First-principles data

formula, symmetry, case, theory, remark, result
4H-SiC, -, "Ga–vacancy complex (GaSi–VSi), both defect sites at hexagonal (h) Si positions, net magnetization 1 μB in charge state 0 and 2 μB in charge state -1, with charge state -1 in a metastable structure", HSE06, the same atoms are lower as another defect; may be a broken-symmetry spin state; the spin is unsure; the pair isn't bound at some charges; such values missed their lab check, "reorganization energy in charge state 0, from the optimized geometry of charge state -1 0.28 eV; Huang–Rhys factor for lattice relaxation after the charge-state change -1 → 0, evaluated in charge state 0 4.8; effective phonon frequency ħΩ for charge state 0 in the 0/-1 configuration coordinate diagram 46 meV; reorganization energy in charge state -1, from the optimized geometry of charge state 0 0.32 eV; Huang–Rhys factor for lattice relaxation after the charge-state change 0 → -1, evaluated in charge state -1 5.5; effective phonon frequency ħΩ for charge state -1 in the 0/-1 configuration coordinate diagram 48 meV"
HfZrO4, #7, "Ta atom occupying a Hf lattice site (TaHf), spin magnetic moments of 1 and 2 μB in charge states 0 and -1, respectively", r2SCAN, from an extrapolated curve; such values missed their lab check, "reorganization energy in charge state -1, from the optimized geometry of charge state 0 0.57 eV; Huang–Rhys factor for lattice relaxation after the charge-state change 0 → -1, evaluated in charge state -1 11"